Relaxed structures from a DFT study of an ordered monolayer of the carboxylic acid C12H25NO2 (R-COOH → RCOO* + ½ H2, R = 11-aminoundecyl) on bare Ir(111)

They can include metastable forms, forms that only their symmetry keeps from distorting, and reference structures, such as a clean host or a free molecule. Many lattices were held, and may come from another functional. Learned potentials proposed many of the starting structures, and made any amorphous part.

A slab (12 C, 24 H, 12 Ir, 1 N and 2 O atoms), relaxed in rev-vdW-DF2 with the first 6 atoms held:
51
Lattice="-4.0664 -2.3477 0 0 -4.6954 0 0 0 42" pbc="T T F"
Ir -2.711 -3.13 1
Ir 0 -3.13 1
Ir -1.355 -0.783 1
Ir -1.355 -3.913 3.213
Ir -2.711 -1.565 3.213
Ir 0 -1.565 3.213
Ir -2.707 -4.699 5.42
Ir -4.056 -2.36 5.45
Ir -1.359 -2.34 5.449
Ir -4.055 -5.473 7.573
Ir -1.35 -5.473 7.66
Ir -2.698 -3.135 7.672
O -1.42 -5.288 9.751
O -2.563 -3.308 9.783
C -1.961 -4.288 10.337
C -1.865 -4.304 11.843
H -3.029 -6.117 11.933
H -0.877 -4.721 12.091
H -1.914 -3.272 12.223
H -3.924 -4.667 12.423
C -2.945 -5.173 12.499
C -2.584 -5.456 13.958
H -1.596 -1.262 13.98
H -3.743 -2.57 14.198
H -2.441 -4.498 14.494
C -3.575 -6.313 14.735
H -0.492 -3.46 14.778
H -2.092 -2.41 16.088
C -3.08 -1.913 16.151
H -0.14 -1.385 16.472
H -2.897 -5.653 16.679
C -4.012 -2.776 16.994
H -0.929 -4.624 17.088
H -2.461 -3.553 18.282
C -3.446 -3.058 18.385
H -0.47 -2.538 18.771
H -3.243 -2.098 18.897
C -0.278 -1.569 19.269
H -1.266 -1.081 19.372
H -2.755 -4.63 20.551
C -3.752 -4.159 20.656
H -0.695 -3.679 21.112
H -3.575 -3.186 21.151
C -0.557 -2.677 21.559
H -1.566 -2.227 21.634
H -3.005 -5.551 22.893
C -4.042 -5.173 22.959
H -3.996 -4.163 23.42
N -0.76 -3.793 23.748
H -1.74 -3.495 23.791
H -0.424 -3.82 24.714

A slab (12 C, 24 H, 12 Ir, 1 N and 2 O atoms), relaxed in rev-vdW-DF2 with the first 6 atoms held:
51
Lattice="-4.0664 -2.3477 0 0 -4.6954 0 0 0 42" pbc="T T F"
Ir -2.711 -3.13 1
Ir 0 -3.13 1
Ir -1.355 -0.783 1
Ir -1.355 -3.913 3.213
Ir -2.711 -1.565 3.213
Ir 0 -1.565 3.213
Ir -2.702 -4.707 5.449
Ir -0.003 -4.686 5.449
Ir -1.352 -2.351 5.42
Ir -2.698 -3.127 7.574
Ir -4.059 -5.474 7.671
Ir -1.342 -0.79 7.66
O -1.214 -0.943 9.747
O -0.071 -2.92 9.788
C -0.617 -1.907 10.337
C -0.569 -1.795 11.844
H -2.493 -4.316 11.944
H -0.69 -0.727 12.078
H -1.464 -2.305 12.248
H -3.343 -5.781 12.427
C -3.372 -4.68 12.505
C -3.302 -4.228 13.965
H -3.362 -3.123 13.996
H -1.155 -4.335 14.174
H -0.132 -2.24 14.506
C -2.056 -4.666 14.724
H -2.006 -5.771 14.755
C -2.011 -4.107 16.146
H -2.068 -3.002 16.101
H -3.933 -6.541 16.373
H -2.913 -4.431 16.698
C -0.768 -4.505 16.933
H -0.713 -0.913 17.001
C -0.726 -3.906 18.338
H -0.776 -2.802 18.267
H -2.648 -1.654 18.572
H -1.63 -4.212 18.896
C -3.553 -6.649 19.133
H -3.509 -3.057 19.207
C -3.503 -6.046 20.536
H -3.518 -4.942 20.46
H -1.363 -1.513 20.777
H -0.351 -3.972 21.093
C -2.28 -1.795 21.329
H -2.268 -2.898 21.399
C -2.214 -5.918 22.741
H -2.157 -4.808 22.687
H -0.203 -1.561 23.037
H -3.147 -6.159 23.281
N -1.091 -1.818 23.479
H -1.051 -1.445 24.431

A slab (12 C, 24 H, 12 Ir, 1 N and 2 O atoms), relaxed in rev-vdW-DF2 with the first 6 atoms held:
51
Lattice="-4.0664 -2.3477 0 0 -4.6954 0 0 0 42" pbc="T T F"
Ir -2.711 -3.13 1
Ir 0 -3.13 1
Ir -1.355 -0.783 1
Ir -1.355 -3.913 3.213
Ir -2.711 -1.565 3.213
Ir 0 -1.565 3.213
Ir -2.705 -4.699 5.417
Ir -1.353 -2.361 5.45
Ir -4.054 -2.343 5.449
Ir -1.355 -0.783 7.572
Ir -4.064 -5.471 7.668
Ir -2.716 -3.135 7.665
O -3.91 -5.321 9.772
O -2.762 -3.346 9.764
C -3.25 -4.379 10.331
H -2.041 -5.192 11.828
C -2.952 -4.56 11.802
H -1.967 -2.667 12.034
H -3.756 -5.165 12.251
C -2.701 -3.278 12.586
H -3.631 -2.682 12.626
H -1.272 -4.171 13.934
C -2.199 -3.569 13.999
H -1.199 -1.677 14.295
H -2.93 -4.205 14.532
C -1.918 -2.323 14.833
H -2.846 -1.728 14.93
H -0.451 -3.255 16.118
C -1.371 -2.649 16.222
H -0.333 -0.78 16.545
H -2.094 -3.292 16.759
C -1.064 -1.421 17.074
H -1.981 -5.506 17.178
H -3.674 -4.73 18.35
C -0.527 -1.775 18.459
H -3.557 -2.262 18.827
H -1.256 -2.427 18.977
C -0.223 -0.567 19.339
H -1.14 -4.653 19.455
H -2.839 -3.908 20.594
C -3.75 -3.292 20.718
H -2.719 -6.123 21.057
H -0.414 -1.596 21.234
C -3.422 -2.089 21.598
H -0.267 -3.835 21.769
H -1.919 -3.111 22.751
C -2.798 -2.465 22.946
H -1.922 -5.314 23.226
H -3.504 -3.078 23.533
N -2.367 -6.044 23.787
H -3.159 -5.61 24.266

A slab (24 C, 48 H, 28 Ir, 2 N and 4 O atoms), relaxed in rev-vdW-DF2 with the first 14 atoms held:
106
Lattice="-9.4882 -2.3477 0 0 -4.6954 0 0 0 42" pbc="T T F"
Ir -6.777 -5.478 1
Ir -4.066 -5.478 1
Ir -8.133 -3.13 1
Ir -5.422 -3.13 1
Ir -2.711 -3.13 1
Ir 0 -3.13 1
Ir -1.355 -0.783 1
Ir -8.133 -6.261 3.213
Ir -6.777 -3.913 3.213
Ir -4.066 -3.913 3.213
Ir -1.355 -3.913 3.213
Ir -5.422 -1.565 3.213
Ir -2.711 -1.565 3.213
Ir 0 -1.565 3.213
Ir -8.126 -4.697 5.417
Ir -5.421 -4.696 5.431
Ir -2.708 -4.687 5.45
Ir -4.074 -2.353 5.448
Ir -1.36 -2.35 5.427
Ir -0.012 -0.008 5.423
Ir -6.769 -2.338 5.457
Ir -9.465 -5.485 7.584
Ir -4.073 -5.472 7.576
Ir -8.165 -3.12 7.588
Ir -2.711 -3.118 7.65
Ir -6.793 -5.463 7.677
Ir -5.433 -3.135 7.675
Ir -1.347 -0.785 7.666
O -2.615 -2.948 9.728
O -6.727 -5.261 9.788
O -5.525 -3.317 9.788
O -1.419 -0.997 9.77
C -1.988 -2.002 10.316
C -6.13 -4.287 10.362
H -0.352 -3.683 11.467
C -1.863 -2.148 11.804
C -6.129 -4.312 11.877
H -4.878 -1.381 11.942
H -9.206 -4.501 12.105
H -7.062 -4.8 12.2
H -3.995 -4.562 12.191
C -0.557 -2.866 12.184
H -2.724 -2.74 12.15
H -6.126 -3.274 12.251
H -1.905 -1.156 12.277
C -4.93 -5.093 12.446
H -8.394 -2.33 13.439
H -1.459 -4.211 13.595
C -0.675 -3.428 13.598
C -5.051 -5.286 13.964
H -3.799 -2.349 14.059
C -8.879 -6.357 14.179
H -6.001 -5.81 14.18
H -1.052 -2.643 14.279
H -8.163 -5.536 14.374
H -2.949 -0.846 14.434
H -5.131 -4.297 14.459
C -3.903 -1.384 14.591
H -0.303 -0.953 15.242
H -7.254 -3.484 15.503
C -9.148 -2.429 15.472
H -2.833 -3.436 16.075
C -4.078 -1.669 16.085
H -0.253 -4.141 16.156
C -7.895 -2.907 16.199
H -5.034 -2.202 16.245
H -7.297 -2.029 16.511
H -1.981 -1.96 16.546
H -4.161 -5.41 16.641
C -2.937 -2.506 16.668
H -8.779 -4.662 17.1
C -8.217 -3.763 17.423
H -6.29 -4.739 17.541
H -1.913 -4.664 18.067
H -8.901 -3.202 18.09
C -3.122 -2.873 18.142
C -6.984 -4.194 18.212
H -4.085 -3.402 18.269
H -6.436 -3.292 18.55
H -1.027 -3.22 18.569
C -1.993 -3.749 18.687
H -3.197 -1.949 18.747
H -7.873 -5.959 19.09
C -7.308 -5.067 19.423
H -5.401 -1.387 19.503
H -0.981 -1.256 20.019
H -7.977 -4.51 20.107
C -6.059 -5.507 20.184
C -2.173 -4.154 20.151
H -3.137 -4.683 20.275
H -5.478 -4.618 20.494
H -0.067 -4.536 20.551
C -1.042 -0.353 20.66
H -2.241 -3.245 20.78
H -7.025 -2.497 21.143
H -4.604 -2.734 21.443
C -6.358 -1.653 21.42
H -0.111 -2.532 21.988
H -6.917 -5.735 22.149
N -5.103 -2.083 22.058
C -1.213 -0.791 22.111
H -2.212 -1.261 22.234
N -0.09 -1.654 22.516
H -1.205 -4.597 22.766
H -5.299 -2.603 22.917
H -0.168 -1.91 23.503

A slab (24 C, 48 H, 28 Ir, 2 N and 4 O atoms), relaxed in rev-vdW-DF2 with the first 14 atoms held:
106
Lattice="-5.4218 -4.6954 0 1.3555 -7.0432 0 0 0 42" pbc="T T F"
Ir -4.066 -10.174 1
Ir -2.711 -7.826 1
Ir 0 -7.826 1
Ir -4.066 -5.478 1
Ir -1.355 -5.478 1
Ir -2.711 -3.13 1
Ir 0 -3.13 1
Ir -4.066 -8.608 3.213
Ir -1.355 -8.608 3.213
Ir -2.711 -6.261 3.213
Ir 0 -6.261 3.213
Ir -4.066 -3.913 3.213
Ir -1.355 -3.913 3.213
Ir 0 -1.565 3.213
Ir -2.72 -9.386 5.449
Ir -1.357 -7.049 5.43
Ir -5.416 -4.698 5.419
Ir -2.703 -4.709 5.445
Ir -1.354 -2.358 5.393
Ir -4.055 -7.04 5.457
Ir -0.002 -4.716 5.462
Ir -4.066 -10.164 7.647
Ir 0 -7.865 7.578
Ir -4.085 -5.461 7.637
Ir -2.672 -3.115 7.594
Ir -0.026 -3.129 7.605
Ir -2.704 -7.826 7.665
Ir -1.353 -5.486 7.705
O -4 -10.326 9.728
O -4.227 -5.266 9.71
O -2.621 -7.725 9.763
O -1.449 -5.771 9.84
C -4.869 -4.32 10.283
C -2.059 -6.757 10.379
H -1.206 -1.35 11.41
H -4.992 -6.664 11.543
C -5.123 -4.519 11.747
C -2.137 -6.794 11.905
H -3.618 -8.363 12.033
C -0.263 -1.229 11.978
H 0.968 -6.08 12.094
H -1.965 -8.932 12.156
H -2.799 -5.961 12.201
H -1.142 -6.527 12.3
H -4.173 -4.393 12.298
C -2.641 -8.123 12.487
H -1.874 -3.155 13.171
H -0.188 -3.65 13.279
C -0.482 -1.519 13.452
C -0.929 -2.953 13.712
H 0.136 -7.856 13.876
C -2.756 -8.145 14.023
H -4.965 -6.017 14.005
H -4.166 -9.786 14.104
H -2.48 -10.281 14.204
H -3.473 -7.372 14.355
H -1.79 -7.865 14.482
C -3.195 -9.516 14.559
H -2.483 -4.896 15.009
H -0.787 -5.374 15.088
C -1.104 -3.236 15.197
C -1.525 -4.667 15.515
H -1.845 -2.532 15.619
H -0.155 -3.009 15.721
H 0.719 -6.616 16.023
C -3.32 -9.646 16.082
H -4.367 -4.745 16.11
C -3.741 -11.058 16.51
H -4.051 -8.91 16.465
H -2.359 -9.386 16.564
H -3.025 -6.581 16.905
H -1.325 -7.04 16.98
C -1.661 -4.904 17.016
C -2.064 -6.326 17.392
H -2.398 -4.191 17.431
H -0.702 -4.653 17.508
H -4.893 -6.366 17.948
H -1.169 -1.216 17.874
C -3.876 -11.272 18.021
H 0.799 -5.874 18.434
C -0.213 -0.968 18.374
H -4.283 -3.976 18.53
H -1.833 -8.663 18.909
H -3.534 -8.211 18.865
C -2.18 -6.521 18.903
C -2.562 -7.941 19.317
H -2.928 -5.806 19.297
H -1.223 -6.241 19.381
H -0.006 -3.371 19.68
H -1.712 -2.921 19.695
C -0.348 -1.241 19.875
C -0.735 -2.694 20.161
H 0.263 -7.595 20.312
H -4.815 -5.696 20.38
C -2.638 -8.116 20.831
H -4.031 -9.633 21.017
N -3.03 -9.486 21.198
H -3.316 -7.337 21.244
H -1.643 -7.916 21.265
H -1.919 -4.763 21.353
C -0.814 -3.055 21.639
N -1.023 -4.507 21.782
H 0.135 -2.799 22.142
H -1.607 -2.447 22.125
H -2.913 -9.626 22.205
H -1.089 -4.769 22.769

A slab (24 C, 48 H, 28 Ir, 2 N and 4 O atoms), relaxed in rev-vdW-DF2 with the first 14 atoms held:
106
Lattice="-9.4882 -2.3477 0 0 -4.6954 0 0 0 42" pbc="T T F"
Ir -6.777 -5.478 1
Ir -4.066 -5.478 1
Ir -8.133 -3.13 1
Ir -5.422 -3.13 1
Ir -2.711 -3.13 1
Ir 0 -3.13 1
Ir -1.355 -0.783 1
Ir -8.133 -6.261 3.213
Ir -6.777 -3.913 3.213
Ir -4.066 -3.913 3.213
Ir -1.355 -3.913 3.213
Ir -5.422 -1.565 3.213
Ir -2.711 -1.565 3.213
Ir 0 -1.565 3.213
Ir -5.421 -4.695 5.426
Ir -4.069 -2.344 5.421
Ir -1.354 -2.344 5.42
Ir -0.001 -0.001 5.422
Ir -8.116 -4.696 5.456
Ir -2.713 -4.708 5.457
Ir -6.79 -2.349 5.455
Ir -5.403 -3.139 7.579
Ir -2.71 -3.135 7.597
Ir -0.017 -3.141 7.574
Ir -6.766 -5.488 7.679
Ir -4.067 -5.488 7.673
Ir -8.144 -3.138 7.662
Ir -1.359 -0.791 7.658
O -1.164 -0.862 9.749
O -6.533 -5.54 9.8
O -4.25 -5.536 9.772
O -8.368 -3.211 9.753
C -0.025 -0.972 10.313
C -5.386 -5.578 10.36
H -1.709 -2.654 11.567
C -0.02 -1.312 11.781
C -5.327 -5.693 11.872
H -8.663 -4.353 11.928
H -6.586 -2.75 11.961
H -4.356 -1.457 12.117
H -7.424 -5.949 12.341
H -5.296 -4.663 12.283
H -9.248 -2.748 12.347
C -1.324 -1.918 12.297
H -2.095 -1.13 12.369
C -6.473 -1.791 12.5
H -0.388 -3.423 13.519
H -2.94 -3.743 13.572
C -1.106 -2.59 13.649
C -6.249 -2.048 13.994
H -7.514 -3.799 14.093
H -5.292 -2.587 14.129
C -2.376 -3.128 14.302
H -0.614 -1.887 14.346
H -6.129 -5.777 14.525
H -8.325 -2.297 14.555
H -3.037 -2.281 14.571
C -7.372 -2.852 14.651
H -1.472 -4.841 15.249
C -2.071 -3.96 15.546
H -3.983 -4.977 15.63
H -8.39 -4.938 16.134
C -7.133 -3.179 16.125
H -6.175 -3.722 16.231
H -1.424 -3.374 16.227
C -3.305 -4.425 16.312
C -8.258 -4.017 16.736
H -9.213 -3.462 16.654
H -3.875 -3.542 16.659
H -7.017 -2.24 16.701
H -2.418 -1.511 17.156
C -2.956 -5.306 17.51
H -4.893 -1.563 17.68
H -9.289 -6.159 18.148
H -2.244 -4.766 18.163
C -8.025 -4.404 18.197
H -7.07 -4.955 18.284
C -4.17 -1.036 18.334
H -4.696 -4.829 18.702
H -0.62 -2.346 18.706
C -9.155 -5.255 18.776
H -7.905 -3.489 18.808
H -3.297 -2.839 19.144
C -3.808 -1.93 19.518
H -5.749 -2.885 19.73
C -8.925 -5.679 20.227
H -3.071 -1.413 20.162
H -0.774 -0.347 20.175
H -7.992 -6.271 20.291
C -5.02 -2.336 20.355
H -1.524 -3.535 20.743
H -5.54 -1.426 20.717
C -0.6 -4.142 20.795
H -8.755 -4.781 20.85
H -4.153 -4.125 21.195
C -4.647 -3.202 21.553
C -0.384 -4.579 22.238
H -3.898 -2.655 22.167
N -5.853 -3.596 22.299
H -8.988 -2.891 22.295
H -6.371 -2.76 22.586
H -2.371 -4.735 22.739
N -1.547 -0.649 22.723
H -0.164 -3.68 22.853
H -5.605 -4.096 23.157
H -1.397 -0.96 23.686

A slab (12 C, 24 H, 16 Ir, 1 N and 2 O atoms), relaxed in rev-vdW-DF2 with the first 8 atoms held:
55
Lattice="-5.4218 0 0 0 -4.6954 0 0 0 42" pbc="T T F"
Ir -2.711 -3.13 1
Ir 0 -3.13 1
Ir -4.066 -0.783 1
Ir -1.355 -0.783 1
Ir -4.066 -3.913 3.213
Ir -1.355 -3.913 3.213
Ir -2.711 -1.565 3.213
Ir 0 -1.565 3.213
Ir -2.711 -4.691 5.427
Ir -4.068 -2.338 5.423
Ir -1.354 -2.337 5.424
Ir 0 -0.01 5.461
Ir -2.712 -3.13 7.576
Ir -0.002 -3.13 7.594
Ir -4.065 -0.797 7.662
Ir -1.36 -0.796 7.673
O -3.863 -0.73 9.755
O -1.58 -0.695 9.783
C -2.732 -0.589 10.331
H -4.55 -3.726 11.532
C -2.759 -0.206 11.796
H -2 -4.108 11.922
C -4.133 -4.43 12.277
H -4.833 -0.59 12.3
H -2.392 -1.066 12.39
H -0.483 -2.64 13.321
C -4.078 -3.745 13.642
H -3.388 -2.88 13.59
C -0.028 -3.264 14.117
H -0.7 -4.136 14.243
H -3.644 -4.43 14.398
H -1.843 -1.406 15.087
H -4.75 -1.581 15.281
C -5.406 -2.462 15.417
C -1.363 -2.001 15.891
H -2.015 -2.883 16.041
H -4.93 -3.072 16.21
H -3.174 -0.105 16.816
H -0.669 -0.29 17.021
C -1.324 -1.171 17.174
C -2.706 -0.7 17.626
H -3.366 -1.577 17.772
H -0.854 -1.759 17.986
H -4.52 -3.479 18.521
H -2.022 -3.684 18.759
C -2.682 -4.56 18.907
C -4.073 -4.086 19.331
H -4.737 -0.264 19.474
H -2.221 -0.464 19.718
H -3.35 -2.412 20.493
C -4.059 -3.252 20.607
H -0.672 -3.432 20.885
N -5.393 -2.685 20.87
H -3.677 -3.883 21.441
H -5.421 -2.237 21.789

A slab (12 C, 24 H, 16 Ir, 1 N and 2 O atoms), relaxed in rev-vdW-DF2 with the first 8 atoms held:
55
Lattice="2.7109 4.6954 0 -2.7109 4.6954 0 0 0 42" pbc="T T F"
Ir 0 1.565 1
Ir -1.355 3.913 1
Ir 1.355 3.913 1
Ir 0 6.261 1
Ir 0 3.13 3.213
Ir -1.355 5.478 3.213
Ir 1.356 5.478 3.213
Ir 0 7.826 3.213
Ir 1.346 2.342 5.425
Ir -0.01 4.69 5.427
Ir 1.353 7.042 5.43
Ir -2.704 4.699 5.456
Ir 1.364 3.918 7.594
Ir -0.014 6.252 7.589
Ir 0.005 1.577 7.668
Ir -1.344 3.911 7.679
O -0.189 1.694 9.761
O -1.341 3.667 9.786
C -0.909 2.588 10.324
H 1.517 4.873 11.477
C 1.347 7.006 11.74
H 0.246 7.119 11.714
C 1.725 5.621 12.264
H 0.105 0.874 12.442
H -1 3.12 12.399
H 1.219 3.123 13.288
H -0.13 5.28 13.31
C 0.956 5.257 13.533
C 1.326 3.882 14.088
H 1.118 6.026 14.314
H -0.312 8.569 14.367
H -0.588 3.461 15.004
H -1.921 6.033 15.056
C 0.483 3.466 15.293
C 0.86 2.098 15.858
H 0.572 4.232 16.088
H -0.786 6.805 16.167
H 1.642 6.343 16.727
H -2.377 4.239 16.823
C -0.007 1.671 17.042
C -2.334 5.006 17.622
H 0.052 2.439 17.837
H -1.275 5.033 17.949
H 1.151 4.527 18.449
H -0.143 7.141 18.588
C 2.204 4.571 18.792
C -0.106 7.915 19.38
H 2.226 5.342 19.586
H -1.766 3.25 19.726
H 0.661 2.776 20.215
H -0.649 5.452 20.385
C -0.987 7.48 20.547
N -0.531 6.191 21.085
H 1.79 3.534 21.355
H -1.093 5.917 21.894

A slab (12 C, 24 H, 16 Ir, 1 N and 2 O atoms), relaxed in rev-vdW-DF2 with the first 8 atoms held:
55
Lattice="2.7109 4.6954 0 -2.7109 4.6954 0 0 0 42" pbc="T T F"
Ir 0 1.565 1
Ir -1.355 3.913 1
Ir 1.355 3.913 1
Ir 0 6.261 1
Ir 0 3.13 3.213
Ir -1.355 5.478 3.213
Ir 1.356 5.478 3.213
Ir 0 7.826 3.213
Ir -1.357 2.351 5.426
Ir 1.357 2.352 5.426
Ir 0 4.692 5.435
Ir -0.001 9.377 5.452
Ir 0.001 1.54 7.589
Ir 0.001 6.265 7.596
Ir -1.347 3.903 7.667
Ir 1.349 3.902 7.676
O -1.146 3.786 9.76
O 1.138 3.789 9.779
C -0.01 3.63 10.323
H 0.762 6.907 11.528
H 0.635 2.226 11.736
C -0.01 3.126 11.75
C -1.392 2.774 12.299
H 0.52 3.86 12.385
H -1.976 3.698 12.474
H -0.566 5.777 13.334
H 1.976 5.712 13.365
C 1.403 6.638 13.578
C 0.03 6.259 14.134
H -0.729 2.483 14.351
H -0.525 7.179 14.407
H 0.642 4.402 15.06
H -1.89 4.498 15.086
C 0.096 5.325 15.343
C -1.28 4.949 15.894
H 0.698 5.795 16.143
H -1.817 5.87 16.195
H -0.684 3.064 16.779
H -0.495 7.864 16.832
C -1.218 3.988 17.081
C 0.117 8.318 17.637
H -0.604 4.438 17.885
H 2.298 4.545 17.944
H 0.925 1.787 18.548
H 0.741 6.453 18.556
C 0.177 7.366 18.831
C -1.206 6.977 19.349
H 0.951 3.202 19.619
H 0.745 7.858 19.644
H -0.545 5.161 20.315
C -1.154 6.052 20.559
N 0.206 0.897 20.919
H -0.42 1.699 21.043
H -0.628 6.577 21.387
H 0.216 0.391 21.808
